Simulation summary

fluorite CaF$_{2}$, K interstitial by DD-RSH-CAM (remark: the guest may have taken a host atom's site; this charge state isn't settled) -> distance from the K atom to its nearest neighbour, F (charge -1) 2.39 Å